r²SCAN shifted to the HSE06 gap predicts that SrCuW$_{2}$O$_{8}$ [P$\bar{1}$, No. 2] has a principal refractive index at 589 nm (axis inclined 18° to c) of 1.92, a n (λ = 589 nm, E at 18° to a) of 2.08 and an index of refraction at 589 nm for polarization perpendicular to the ac-plane of 2.15.

r²SCAN+U+rVV10 shifted to the HSE06 gap predicts that RbBiCrCl6 [C2] has a principal refractive index at 589 nm (axis inclined 17° to c) of 1.76, a RI at 589 nm (along b) of 1.81 and a n (λ = 589 nm, E at 20° to a) of 1.82.

r²SCAN+rVV10 shifted to the HSE06 gap predicts that Tl$_{2}$PuBrCl$_{4}$ [R$\bar{3}$m, No. 166] has a n$_{⊥c}$ (λ = 589 nm) of 1.97 and a refractive index for 589 nm light polarised parallel to the c-axis of 1.95.

r²SCAN shifted to the HSE06 gap gives Rb$_{4}$SrF$_{6}$ [R$\bar{3}$c, No. 167] a n$_{⊥c}$ (λ = 589 nm) of 1.43 and a refractive index for 589 nm light polarised parallel to the c-axis of 1.44.

r²SCAN shifted to the HSE06 gap predicts that ordered Ba$_{0.25}$Sr$_{0.75}$BiO$_{3}$ [P1, No. 1] has a n (λ = 589 nm, E at 34° to a) of 4.23, an index of refraction at 20° to the b-axis for a wavelength of 589 nm of 4.85 and a principal refractive index at 589 nm (axis inclined 34° to c) of 4.85.

r²SCAN+U shifted to the HSE06 gap gives CoAsO$_{2}$Cl [P2$_{1}$/m, No. 11] a 589 nm index of refraction with vibration direction approximately normal to (100) of 2.02, a principal refractive index at 589 nm (axis inclined 6° to c) of 2.13 and a RI at 589 nm (along b) of 2.15.

r²SCAN+rVV10 shifted to the HSE06 gap gives Cs$_{2}$Y$_{2}$NpSe$_{6}$ [C2/m, No. 12] a refractive index n for 589 nm light polarised normal to (001) of 2.20, a n (λ = 589 nm, E at 6° to a) of 2.40 and a RI (λ = 589 nm, close to the ac-plane normal) of 2.41.

r²SCAN+U shifted to the HSE06 gap predicts that Li$_{2}$MnCl$_{4}$ [Imma, No. 74] has a RI at 589 nm (along a) of 1.73, a RI at 589 nm (along b) of 1.74 and a refractive index for 589 nm light polarised parallel to the c-axis of 1.74.

r²SCAN shifted to the HSE06 gap predicts that RbInSiO4 [P31c] has a n$_{⊥c}$ (λ = 589 nm) of 1.64 and a refractive index for 589 nm light polarised parallel to the c-axis of 1.60.

r²SCAN shifted to the HSE06 gap predicts that AgCuSO$_{4}$ [I$\bar{4}$, No. 82] has a n$_{⊥c}$ (λ = 589 nm) of 1.82 and a refractive index for 589 nm light polarised parallel to the c-axis of 1.88.

r²SCAN+U shifted to the HSE06 gap gives MnAt$_{2}$O$_{6}$ [P2$_{1}$, No. 4] a RI at 589 nm (along b) of 2.33, a RI at 589 nm (along a) of 2.57 and a refractive index for 589 nm light polarised parallel to the c-axis of 2.61.

r²SCAN+rVV10 shifted to the HSE06 gap predicts that ordered Rb$_{0.5}$K$_{0.5}$BBr$_{4}$ [R$\bar{3}$, No. 148] has a n$_{⊥c}$ (λ = 589 nm) of 1.79 and a refractive index for 589 nm light polarised parallel to the c-axis of 1.78.